Calculated properties

Within optB88-vdW, mercury replacing zinc in YScAgZn (space group #216) (1 in every 8 substituted) (remark: doubtful: it includes the strain energy of another functional's geometry) is found to have a ΔE_sub of -0.69 eV.

Nitrogen replacing arsenic (next to 2 B) in In2GaBAs4 (space group #25) (1 in every 16 substituted) was studied in PBEsol+D3 (remark: doubtful: it includes the strain energy of another functional's geometry), where its ΔE_sub equals -0.20 eV.

Within r²SCAN+SOC, Sr substituting for Ca in BaCaAg2Zn2 (space group C2/m) (1 in 4) (remark: doubtful: it includes the strain energy of another functional's geometry) is found to have a ΔE_sub of 0.25 eV.

Within r²SCAN+SOC, sodium replacing tungsten in orthorhombic tungsten diphosphide (1 in every 12 substituted) (remark: doubtful: it includes the strain energy of another functional's geometry) is found to have a ΔE_sub of 2.76 eV.